Simulation summary

SiMe4 adsorbed on bare Rh(111), coverage 1.01 per nm², intact by r2SCAN+rVV10 → shortest interfacial H-Rh bond, adsorbate H to substrate Rh 1.97 Å, largest Δr(C–H) upon adsorption 0.034 Å, largest Δr(Si–C) upon adsorption 0.014 Å